First-principles data

DFT (r2SCAN) gives the tetragonal (P42/nmc) phase of HfO2 doped with Al on 6.25% of cation sites, with 1.56% of the O sites vacant for charge compensation (unstressed, disorder represented by a single Hf30Al2O63 quasirandom cell) (remark: the same calculation in r2SCAN+rVV10 missed its lab check; the tetragonal cell is distorted, and is tetragonal only on average) a total energy difference with respect to the polar Pca2_1 polymorph of 18.9 meV per formula unit.
a collision-limit estimate on PBE0-D3(BJ) with Lindemann falloff predicts that the gas-phase reaction Zr(CH3O)(MeCp)2(CH3) → Zr(MeCp)2(CH3) + CH3O (remark: not checked against measurements) has a log10 of the upper-bound rate coefficient in s⁻¹ (300 °C, 100 Pa N2 buffer gas) of -17.2.